Calculated properties

With B3LYP-D4/C-PCM with no outer waters, we obtain for [Ce(SO$_{4}$)$_{2}$(H$_{2}$O)$_{5}$] in water (distorted capped square antiprismatic, singlet, ligand bound by 4 sulfuryl O; ligand, in any protonation state: sulfate) a highest harmonic wavenumber of 3826 cm-1.

Calculations on the reaction Rh(EtCp)(chd)* + O* → Rh(cyclo[C(CHCH3)CHCHCHCH])(chd)* + OH* on Rh(111) (chd: 1,3-cyclohexadiene) with harmonic transition-state theory on rev-vdW-DF2 (remark: this method missed its lab check on barriers) yield a log10 of the forward rate constant in s⁻¹ (200 °C, per site at unit coverages) of 3.2, a log10 of the forward rate constant in s⁻¹ (300 °C, per site at unit coverages) of 4.9, a log10 of the forward rate constant in s⁻¹ (400 °C, per site at unit coverages) of 6.2 and a log10 of the backward rate constant in s⁻¹ (300 °C, per site at unit coverages) of -10.4.

With RPBE//rev-vdW-DF2, we obtain for the reaction Ru(MeCp)2* + O* → Ru(MeCp)* + cyclo[C(CH3)(O)CHCHCHCH]* on Ru(0001) (remark: this method puts whole depositions too far uphill) a reaction energy (each species adsorbed separately) of -0.42 eV.

Calculations on the gas-phase reaction Hf(NMe2)2(OH)2 → Hf(NMe2)(OH)2 + NMe2 with a collision-limit estimate on PBE0-D3(BJ) (remark: not checked against measurements) yield a log10 of an upper bound on the high-pressure rate constant in s⁻¹ (200 °C) of -20.8, a log10 of an upper bound on the high-pressure rate constant in s⁻¹ (300 °C) of -13.9 and a log10 of an upper bound on the high-pressure rate constant in s⁻¹ (400 °C) of -9.1.

With r²SCAN on r²SCAN+rVV10 geometries, we obtain for the reaction Hf-O + H2 → Hf-H + H-O of one molecule with one Hf-O bond in HfO$_{2}$ glass (one representative scissile bond (2 Å), attacked Hf centre bound to 5 O, leaving-group O bound to 4 Hf at 102°, 108° and 123° to the scissile bond) (remark: the same calculation in r2SCAN+rVV10 missed its lab check on reaction energies; a learned potential made the glass; other bonds change too; the search is unsure in glasses with a metal; the attacked bond doesn't fully break) a reaction energy (from the free gas and the empty glass, negative if favourable) of 1.66 eV.

With transition-state theory on r²SCAN+rVV10, we obtain for the reaction C2H5S* → C2H5* + S* at a full inhibitor layer of diethyl sulfide (bound by Et2S → C2H5S* + C2H5*; 2.6 per nm²) on clean Mo(110) (simulation cell cross-section 1.54 nm²) (remark: this method missed its lab check on layers' densities and losses; other bonds change too; the loss may only thin the layer; the product can fall back, so it assumes a further step that takes 1 s; the products may lie far above their lowest places; the reference surface relaxed to a lower form) a log10 of the net rate per site in s⁻¹, ignoring competing reactions (150 °C) of 5.9, a log10 of the net rate per site in s⁻¹, ignoring competing reactions (250 °C) of 4.8, a log10 of the net rate per site in s⁻¹, ignoring competing reactions (350 °C) of 4.0 and a log10 of the net rate per site in s⁻¹, ignoring competing reactions (450 °C) of 3.5.

Calculations on isolated Ir(ads) on biaxially strained Ta(110) (ε = −3%, compressive) with r²SCAN+rVV10 (remark: this method missed its lab check on metal adatoms) yield an adsorption energy from the free atom (negative if bound) of -8.411 eV.

Calculations on hydridodimethylaluminium adsorbed on a-Si$_{3}$N$_{4}$ with 4.3 NH$_{2}$/nm² and 4.3 NH/nm² (surface cell area 1.16 nm², p = 10 Pa) with transition-state theory on r²SCAN+rVV10 (remark: not checked against measurements; one patch of a glass that a learned potential made; the slab has a lower form) yield a log10 of the equilibrium fractional coverage by the intact molecule, ignoring reactions (250 °C) of 0.0.

With PBE0-D3(BJ)//ωB97X-D3(BJ), we obtain for the gas-phase dissociative electron attachment e⁻ + PH(OH) → P(OH)⁻ + H (remark: not checked against measurements) a thermochemical threshold energy at 0 K of 2.50 eV.

Calculations on gaseous SiFI2⁻ (singlet, anion of: fluorodiiodosilyl radical) with ωB97X-D3(BJ) yield a zero-point energy of 0.111 eV.

With CCSD(T)//ωB97X-D3(BJ), we obtain for the gas-phase reaction e + GeFCl → GeF + Cl⁺ + 2e (remark: not checked against measurements) a thermochemical threshold energy at 0 K of 17.09 eV.

With detailed balance with unit sticking on RPBE//rev-vdW-DF2, we obtain for HCHO adsorbed on the (110) facet of Mo$_{5}$Si$_{3}$ with Si as the terminating layer (remark: the same calculation in rev-vdW-DF2 missed its lab check on binding energies) a log10 of the desorption rate constant in s⁻¹ (200 °C) of 7.6, a log10 of the desorption rate constant in s⁻¹ (300 °C) of 9.3 and a log10 of the desorption rate constant in s⁻¹ (400 °C) of 10.5.